Simulation summary

compound; symmetry; system; functional; result
TiIrRhCu; Pmmm; -; r2SCAN; "density of states within about 0.2 eV of the Fermi level 0.848 states/eV per atom; mean Fermi velocity 2.920 10⁵ m/s; Drude plasma energy (mean over directions) 4.303 eV; resistivity times mean free path, ρλ (mean over directions) 9.133 10⁻¹⁶ Ω m²"
Mn2CoGa; F-43m; biaxially strained by +2.4% in the (111) plane, cell otherwise fixed; r2SCAN; "density of states within about 0.2 eV of the Fermi level 0.483 states/eV per atom; mean Fermi velocity 4.048 10⁵ m/s; spin polarisation near the Fermi level -8.82 %; largest spin moment on one atom 3.719 μB; energy relative to the unstrained cell 16.84 meV/atom; mean in-plane stress, positive in tension 8.065 GPa"
BaMg2Cu2; I4/mmm; -; PBEsol; "density of states within about 0.2 eV of the Fermi level 0.555 states/eV per atom; shear modulus (Hill average) 17.72 GPa; Young's modulus (Hill average) 46.60 GPa; elastic constant C11 58.82 GPa; elastic constant C12 32.19 GPa; elastic constant C13 32.97 GPa"
SrRhSi6; P4/mmm; -; r²SCAN+SOC; density of states within about 0.2 eV of the Fermi level 0.160 states/eV per atom
Pd3TeS3Se2; Cm; -; r²SCAN-L; density of states within about 0.2 eV of the Fermi level 0.395 states/eV per atom
CuGaSTe; P-3m1; -; rVV10; "density of states within about 0.2 eV of the Fermi level 0.694 states/eV per atom; shear modulus (Hill average) 6.51 GPa; Young's modulus (Hill average) 18.22 GPa; elastic constant C11 40.16 GPa; elastic constant C12 26.24 GPa; elastic constant C13 21.78 GPa"
NbRh2; P63/mmc; -; r2SCAN; "density of states within about 0.2 eV of the Fermi level 0.962 states/eV per atom; Drude plasma energy (mean over directions) 3.939 eV; Drude plasma energy (in the basal plane) 3.414 eV; Drude plasma energy (along c) 4.821 eV; resistivity times mean free path, ρλ (mean over directions) 10.57 10⁻¹⁶ Ω m²; resistivity times mean free path, ρλ (in the basal plane) 15.46 10⁻¹⁶ Ω m²"
W3VC2Si2; P3m1; on the lattice of W3TiC2Si2; MS0; density of states within about 0.2 eV of the Fermi level 0.534 states/eV per atom